DFT results

compound & case & theory & remark & result \\
\hline
C diffusion along the symmetrical [1$\bar{1}$0] tilt boundary (Σ = 3, (111) boundary plane) in body-centred cubic W & - & DFT (r2SCAN) & this method missed its lab check & substitutional C energy relative to the most stable C site there 2.05 eV; relative energy of interstitial C, referenced to the most stable C state there 0.00 eV \\
C diffusion along the Σ13 (510)[001] symmetric tilt grain boundary in fcc Cu & - & RPBE & the same calculation in r2SCAN missed its lab check & substitutional C energy relative to the most stable C site there 0.63 eV; relative energy of interstitial C, referenced to the most stable C state there 0.00 eV \\
C diffusion along the Cu(111)/O-terminated α-quartz SiO$_2$(0001) coincidence interface & 4:1 heterointerface supercell, azimuthal angle 0°, misfit strain of 2.8% and 2.8% accommodated in SiO$_2$ & DFT (r2SCAN) & this method missed its lab check; an idealized interface & substitutional C energy relative to the most stable C site there 0.00 eV; relative energy of interstitial C, referenced to the most stable C state there 0.25 eV \\
C diffusion along the coincidence interface of Cu(111) with N-terminated wurtzite AlN(000-1) & 13:9 heterointerface supercell, azimuthal angle 13.9°, misfit strain of -2.2% and -2.2% accommodated in AlN & DFT (PBEsol) & the same calculation in r2SCAN missed its lab check; an idealized interface; the cell's two interfaces act on each other across the thin layer & substitutional C energy relative to the most stable C site there 0.28 eV; relative energy of interstitial C, referenced to the most stable C state there 0.00 eV \\
C interface diffusion at the Cu(111) ∥ β-Si$_3$N$_4$(0001) CSL interface & 9:1 heterointerface supercell, azimuthal angle 0°, misfit strain of -0.3% and -0.3% accommodated in Si$_3$N$_4$ & DFT (PBEsol) & the same calculation in r2SCAN missed its lab check; an idealized interface & substitutional C energy relative to the most stable C site there 0.75 eV; relative energy of interstitial C, referenced to the most stable C state there 0.00 eV \\
C diffusion along the coincidence interface of Mo(110) with bcc Ta(110) & 9:8 surface unit cells, twist angle 19.5°, in-plane strain in Ta of 1.1% and 1.1% & DFT (r2SCAN) & this method missed its lab check; an idealized interface; an atom of the conductor has entered the other material & substitutional C energy relative to the most stable C site there 1.05 eV \\